DFT results

Q: What does r2SCAN meta-GGA give for orthorhombic Nb₂PdSn in Immm (remark: metallic, and in good metals electrons carry most of the heat)?
A: The Pugh's ratio B/G is 3.48, the longitudinal sound velocity is 4.99 km/s, the v_t is 2.27 km/s, the average sound velocity is 2.56 km/s, the Debye temperature (Θ_D) is 293 K and the κ_L,min is 0.78 W/m-K.

Q: What does r2SCAN meta-GGA give for Mg5Ta3N8 in R-3m (remark: metallic, and in good metals electrons carry most of the heat)?
A: The Pugh's ratio B/G is 1.35, the longitudinal sound velocity is 7.36 km/s, the v_t is 4.49 km/s, the average sound velocity is 4.96 km/s, the Debye temperature (Θ_D) is 677 K and the κ_L,min is 1.9 W/m-K.

Task: estimate the r2SCAN meta-GGA result for monoclinic BiP₃O₉ in P2₁/c.
Answer: Pugh's ratio B/G 2.39, longitudinal sound velocity 4.72 km/s, v_t 2.44 km/s, average sound velocity 2.73 km/s, Debye temperature (Θ_D) 345 K and κ_L,min 0.96 W/m-K

Q: What does r2SCAN+rVV10 give for triclinic C₁₁H₂₃FeN₂SSi₂ in P1̄?
A: The Pugh's ratio B/G is 1.98, the longitudinal sound velocity is 3.42 km/s, the v_t is 1.88 km/s, the average sound velocity is 2.09 km/s, the Debye temperature (Θ_D) is 293 K and the κ_L,min is 0.88 W/m-K.

Task: estimate the r2SCAN+rVV10 result for rhombohedral BaSrTe₂ in R3̄m.
Answer: Pugh's ratio B/G 1.67, longitudinal sound velocity 3.52 km/s, v_t 2.03 km/s, average sound velocity 2.26 km/s, Debye temperature (Θ_D) 196 K and κ_L,min 0.36 W/m-K

Task: estimate the r2SCAN meta-GGA result for monoclinic Sr₂Ir₂Si in C2/c (remark: metallic, and in good metals electrons carry most of the heat).
Answer: Pugh's ratio B/G 2.59, longitudinal sound velocity 3.98 km/s, v_t 2.01 km/s, average sound velocity 2.25 km/s, Debye temperature (Θ_D) 239 K and κ_L,min 0.56 W/m-K

Q: What does r2SCAN meta-GGA give for triclinic Na₄TeO₅ in P1̄?
A: The Pugh's ratio B/G is 1.45, the longitudinal sound velocity is 5.54 km/s, the v_t is 3.32 km/s, the average sound velocity is 3.68 km/s, the Debye temperature (Θ_D) is 476 K and the κ_L,min is 1.3 W/m-K.

Task: estimate the r2SCAN+rVV10 result for Ba2LaTe3 in P-3m1 (remark: metallic, and in good metals electrons carry most of the heat).
Answer: Pugh's ratio B/G 1.83, longitudinal sound velocity 3.54 km/s, v_t 1.99 km/s, average sound velocity 2.21 km/s, Debye temperature (Θ_D) 194 K and κ_L,min 0.36 W/m-K

Q: What does r2SCAN meta-GGA give for tetragonal Ba₂Au₄ZnSi₃ in P4̄m2 (remark: metallic, and in good metals electrons carry most of the heat)?
A: The Pugh's ratio B/G is 2.32, the longitudinal sound velocity is 3.69 km/s, the v_t is 1.93 km/s, the average sound velocity is 2.16 km/s, the Debye temperature (Θ_D) is 231 K and the κ_L,min is 0.54 W/m-K.

Task: estimate the r2SCAN+U result for quadruple perovskite HoCu₃Mn₄O₁₂ (remark: metallic, and in good metals electrons carry most of the heat).
Answer: Pugh's ratio B/G 2.04, longitudinal sound velocity 7.41 km/s, v_t 4.03 km/s, average sound velocity 4.50 km/s, Debye temperature (Θ_D) 632 K and κ_L,min 1.9 W/m-K

Task: estimate the r2SCAN meta-GGA result for rhombohedral Sc₈CS₄ in R3̄m (remark: metallic, and in good metals electrons carry most of the heat).
Answer: Pugh's ratio B/G 1.60, longitudinal sound velocity 6.87 km/s, v_t 4.01 km/s, average sound velocity 4.45 km/s, Debye temperature (Θ_D) 496 K and κ_L,min 1.2 W/m-K

Task: estimate the r2SCAN meta-GGA result for orthorhombic Co₃Pd₃Pt₂ in Cmmm (remark: metallic, and in good metals electrons carry most of the heat).
Answer: Pugh's ratio B/G 2.43, longitudinal sound velocity 4.85 km/s, v_t 2.50 km/s, average sound velocity 2.80 km/s, Debye temperature (Θ_D) 347 K and κ_L,min 0.95 W/m-K

Q: What does r2SCAN meta-GGA give for tetragonal CaRu₂GaP in I4mm (remark: metallic, and in good metals electrons carry most of the heat)?
A: The Pugh's ratio B/G is 1.92, the longitudinal sound velocity is 5.38 km/s, the v_t is 2.98 km/s, the average sound velocity is 3.32 km/s, the Debye temperature (Θ_D) is 384 K and the κ_L,min is 0.95 W/m-K.

Q: What does r2SCAN meta-GGA give for monoclinic Sc₅Ga₅Al₂ in C2/m (remark: metallic, and in good metals electrons carry most of the heat)?
A: The Pugh's ratio B/G is 1.53, the longitudinal sound velocity is 5.78 km/s, the v_t is 3.42 km/s, the average sound velocity is 3.78 km/s, the Debye temperature (Θ_D) is 425 K and the κ_L,min is 1.0 W/m-K.

Q: What does r2SCAN+rVV10 give for Ag2HgSnTeSe3 in Cm?
A: The Pugh's ratio B/G is 3.37, the longitudinal sound velocity is 2.91 km/s, the v_t is 1.34 km/s, the average sound velocity is 1.51 km/s, the Debye temperature (Θ_D) is 147 K and the κ_L,min is 0.33 W/m-K.

Task: estimate the r2SCAN meta-GGA result for rhombohedral Sr₂CaAg₂Al₇ in R3̄m (remark: metallic, and in good metals electrons carry most of the heat).
Answer: Pugh's ratio B/G 1.56, longitudinal sound velocity 5.39 km/s, v_t 3.17 km/s, average sound velocity 3.51 km/s, Debye temperature (Θ_D) 376 K and κ_L,min 0.85 W/m-K